DFT results

galenobismutite (PbBi2S4), wavelength: 193 by HSE06 with independent particles -> HSE06 absorption coefficient at 193 nm 146.20 per μm, independent-particle optical dielectric constant from the HSE06 band structure 10.77
2H-ZnS, wavelength: 193 by HSE06 with independent particles -> HSE06 absorption coefficient at 193 nm 91.00 per μm, independent-particle optical dielectric constant from the HSE06 band structure 4.93, Abbe number from the HSE06 band structure 20.4; vs experiment: ZnS (phase not stated): electronic permittivity 5.14 (298 K)